Computed values

A neutral strontium monovacancy (V_{Sr}) (14-fold site) in Ga₂Sr₅Sb (Fmmm) (32-atom cell, from the pure elements) was studied in MACE-MPA-0 (machine-learned potential), where its formation energy equals 0.77 eV.

Within PBEsol, neutral mercury on the sulfur site (Hg_{S}) (next to 3 Cd and 1 Hg) in ordered Cd₀.₈₇₅Hg₀.₁₂₅S₀.₂₅Se₀.₇₅ (P3m1) (32-atom cell, from the pure elements) is found to have a formation energy of 2.92 eV.

Within HSE06, a neutral Ga vacancy (site 1 of 2) in Ga6AlAs7 (R3) (42-atom cell, from the pure elements) (remark: doubtful: it includes the strain energy of another functional's geometry) is found to have a formation energy of 4.44 eV.

Neutral palladium on the gallium site (Pd_{Ga}) in Ga₂PdRu (Fm3̄m) (32-atom cell, from the pure elements) was studied in PBEsol, where its formation energy equals 0.56 eV.

Neutral tin on the niobium site (Sn_{Nb}) (site 1 of 2) in SnZnNb₄C₂ (P6̄m2) (32-atom cell, from the pure elements) was studied in r2SCAN+D3(BJ)-ATM, where its formation energy equals 4.61 eV.

Within PET-OMAD-S (machine-learned potential), a neutral antimony monovacancy (V_{Sb}) in In₃Sc₁₀Sb₃ (P6̄2m) (32-atom cell, from the pure elements) is found to have a formation energy of 3.90 eV.

A neutral sulfur monovacancy (V_{S}) (site 5 of 6) in Zn₅CdS₆ (Cm) (24-atom cell, from the pure elements) was studied in HSE06 (remark: doubtful: it includes the strain energy of another functional's geometry), where its formation energy equals 3.31 eV.

Within r²SCAN, a neutral W vacancy in WRu3Ge4 (R3) (32-atom cell, from the pure elements) is found to have a formation energy of -0.49 eV.